According to HSE06, a neutral silicon vacancy defect (site 2 of 8) in Pd<sub>3</sub>Pt<sub>4</sub>TiSi<sub>8</sub> (Pm, #6) (32-atom cell, from the pure elements) (remark: doubtful: it includes the strain energy of another functional's geometry) has a formation energy of 1.07 eV.

At the PBEsol level, a neutral palladium vacancy defect in Pd<sub>2</sub>Sr<sub>3</sub>As<sub>3</sub> (P2<sub>1</sub>/m, #11) (32-atom cell, from the pure elements) shows a formation energy of 0.97 eV.

At the r2SCAN level, neutral platinum on the molybdenum site in Pt<sub>3</sub>Mo (P4/mmm, #123) (36-atom cell, Mo-rich) (remark: doubtful) shows a formation energy of 1.02 eV.

According to r2SCAN, neutral arsenic on the gallium site (site 1 of 5) in AlGa<sub>5</sub>As<sub>2</sub>Sb<sub>4</sub> (Pmm2, #25) (24-atom cell, from the pure elements) has a formation energy of 1.81 eV.

According to r2SCAN, a neutral sulfur vacancy defect (site 1 of 3) in Zn<sub>7</sub>S<sub>5</sub>Se<sub>2</sub> (Imm2, #44) (28-atom cell, from the pure elements) has a formation energy of 4.05 eV.

At the rev-vdW-DF2 level, a neutral selenium vacancy defect (site 1 of 3) in Mo<sub>2</sub>Ti<sub>2</sub>S<sub>5</sub>Se<sub>3</sub> (P3m1, #156) (36-atom cell, from the pure elements) shows a formation energy of 2.99 eV.

At the r2SCAN level, a neutral native strontium interstitial in Ga<sub>2</sub>NiPtSr (P4/nmm, #129) (30-atom cell, from the pure elements) shows a formation energy of 3.53 eV.

According to PET-MAD-S 1.6 (machine-learned potential), a neutral Ga interstitial in Y2PdGa7 (P4mm) (30-atom cell, from the pure elements) has a formation energy of 2.35 eV.

At the r2SCAN level, a neutral zinc vacancy defect (next to 3 Se and 1 Te) in Zn<sub>2</sub>Cd<sub>4</sub>Se<sub>5</sub>Te (Cm, #8) (36-atom cell, from the pure elements) shows a formation energy of 3.42 eV.

At the PBEsol level, a neutral O interstitial in Ba2TiSe4 (P21/m) (28-atom cell, from the pure elements) shows a formation energy of -1.53 eV.

At the HSE06 level, neutral tellurium on the cadmium site (next to 1 S and 3 Te) in Zn<sub>2</sub>Cd<sub>2</sub>STe<sub>3</sub> (Pm, #6) (32-atom cell, from the pure elements) (remark: doubtful: it includes the strain energy of another functional's geometry) shows a formation energy of 3.44 eV.

According to SCAN+rVV10, neutral indium on the phosphorus site (site 1 of 4) in GaIn<sub>2</sub>P<sub>3</sub> (Pmm2, #25) (24-atom cell, from the pure elements) (remark: doubtful: it includes the strain energy of another functional's geometry) has a formation energy of 2.56 eV.

According to r2SCAN, a neutral Zr vacancy in Hg3ZrS2Cl6 (P21/c) (48-atom cell, from the pure elements) (remark: doubtful: it includes the strain energy of another functional's geometry) has a formation energy of 12.86 eV.

At the PET-OMat-S (machine-learned potential) level, a neutral germanium vacancy defect (site 12 of 13) in SnGe<sub>13</sub> (R3m, #160) (42-atom cell, Sn-rich) shows a formation energy of 2.31 eV.

According to MACE-MPA-0 (machine-learned potential), a neutral potassium vacancy defect in FeK<sub>2</sub>GeTe<sub>4</sub> (I-42m, #121) (32-atom cell, from the pure elements) has a formation energy of 1.64 eV.

According to PBEsol, neutral platinum on the aluminum site (next to 6 Al, 2 Cu and 6 Ni) in Al<sub>6</sub>CuNi<sub>4</sub>Pt (P4mm, #99) (24-atom cell, from the pure elements) has a formation energy of 0.27 eV.

According to SevenNet-0 (machine-learned potential), neutral tin on the silicon site (site 3 of 3) in SnSiGe<sub>2</sub> (Pmm2, #25) (32-atom cell, from the pure elements) has a formation energy of 0.05 eV.

According to r2SCAN, a neutral carbon vacancy defect in Si<sub>4</sub>CGe<sub>3</sub> (P-4m2, #115) (64-atom cell, from the pure elements) has a formation energy of 0.37 eV.

At the SCAN+rVV10 level, a neutral tungsten vacancy defect (site 2 of 2) in ReVW<sub>2</sub>S<sub>8</sub> (Pmm2, #25) (24-atom cell, from the pure elements) (remark: doubtful: it includes the strain energy of another functional's geometry) shows a formation energy of 6.40 eV.

According to BEEF-vdW, a neutral iron vacancy defect in FeTiSi (P-62m, #189) (27-atom cell, from the pure elements) (remark: doubtful: it includes the strain energy of another functional's geometry) has a formation energy of 1.95 eV.

According to PBEsol, a neutral Ti-on-Zr antisite (site 3 of 3) in Zr3TiMoC5 (Cm) (30-atom cell, from the pure elements) has a formation energy of 0.19 eV.

At the PBEsol level, a neutral O interstitial in SnGe3Si6 (Imm2) (30-atom cell, from the pure elements) shows a formation energy of -2.97 eV.

At the BEEF-vdW level, a neutral native silicon interstitial in Pt<sub>3</sub>TiCa<sub>2</sub>Si<sub>4</sub> (P-4m2, #115) (30-atom cell, from the pure elements) (remark: doubtful: it includes the strain energy of another functional's geometry) shows a formation energy of 2.05 eV.

According to LDA, a neutral indium vacancy defect (next to 2 As and 2 P) in In<sub>4</sub>NP<sub>2</sub>As (Pmm2, #25) (32-atom cell, from the pure elements) (remark: doubtful: it includes the strain energy of another functional's geometry) has a formation energy of 3.55 eV.

According to HSE06, a neutral iridium vacancy defect in IrTa<sub>7</sub> (Pm-3, #200) (32-atom cell, Ta-rich) (remark: doubtful: it includes the strain energy of another functional's geometry) has a formation energy of 4.02 eV.

At the PBEsol level, neutral ruthenium on the tungsten site in Ru<sub>3</sub>WGe<sub>4</sub> (R3, #146) (32-atom cell, from the pure elements) shows a formation energy of -0.87 eV.

At the r²SCAN+D3(BJ) level, neutral tungsten on the molybdenum site in Mo<sub>2</sub>TiWS<sub>8</sub> (Imm2, #44) (24-atom cell, from the pure elements) shows a formation energy of 0.18 eV.

According to LDA, neutral iridium on the yttrium site in NiIrY<sub>2</sub> (P4/mmm, #123) (32-atom cell, from the pure elements) (remark: doubtful: it includes the strain energy of another functional's geometry) has a formation energy of 2.95 eV.

At the HSE06 level, a neutral magnesium vacancy defect in InPd<sub>9</sub>Mg<sub>2</sub> (P4/mmm, #123) (24-atom cell, from the pure elements) (remark: doubtful: it includes the strain energy of another functional's geometry) shows a formation energy of 3.63 eV.

At the PET-MAD-S 1.6 (machine-learned potential) level, a neutral native mercury interstitial in Hg<sub>2</sub>Cd<sub>4</sub>S<sub>3</sub>Se<sub>3</sub> (Pmm2, #25) (24-atom cell, from the pure elements) shows a formation energy of 1.87 eV.

According to r2SCAN, a neutral arsenic vacancy defect (next to 4 Ga) in Ga<sub>3</sub>InP<sub>2</sub>As<sub>2</sub> (P3m1, #156) (32-atom cell, from the pure elements) has a formation energy of 3.54 eV.

According to LDA, a neutral arsenic vacancy defect (site 3 of 4) in AlGa<sub>2</sub>As<sub>3</sub> (R3, #146) (48-atom cell, from the pure elements) (remark: doubtful: it includes the strain energy of another functional's geometry) has a formation energy of 3.45 eV.